| compound | case | method | remark | result |
|---|---|---|---|---|
| Cl on O's site in amorphous InGaZnO4 (cooled at 3 K/ps) | at an O site originally bonded to Ga at 1.88 Å, Zn at 2.02 Å, Zn at 2.10 Å, In at 2.29 Å | HISS | a learned potential made the glass; not checked against measurements; one site in one model; includes a lasting rearrangement of the glass | (+1/−1) transition level below the conduction band -0.73 eV |
| amorphous Ga-Zn oxide (Ga:Zn = 1:2) | Zn atom (bonded to 4 O at 1.90 to 2.15 Å), defect-free, quenched sample 2 | LAK on r²SCAN geometries | such values missed their lab check; a learned potential made the glass | ⁶⁷Zn quadrupole coupling C_Q (eQV_zz/h) 28.0 MHz |
| pristine RuAl(110) | F atom (bonded to Mo, and to Ru of the surface) of intact adsorbed MoF6, adsorption density 1.00 nm⁻² | RPBE ΔSCF on r²SCAN+rVV10 geometries | not checked against measurements; partly dissociated, with a bond stretched by over 18%; at best metastable, as a reacted form is lower | F 1s core-level shift (CLS) from F bound to Mo in gas-phase MoF6 after conversion to the vacuum scale by adding the adsorbate-free surface's work function -4.04 eV |
| an interstitial N2 molecule in amorphous In-Ga oxide (In:Ga = 3:1) | at a site beside a void where it rests at charge 0 as an N2 molecule, with N bonded to In at 2.40 Å, and N bonded to no metal, Fermi level at the conduction band minimum, against N2 gas | r2SCAN | a learned potential made the glass; not checked against measurements; without dispersion; one site in one model; includes a lasting rearrangement of the glass | E_f (q = 0) 1.48 eV |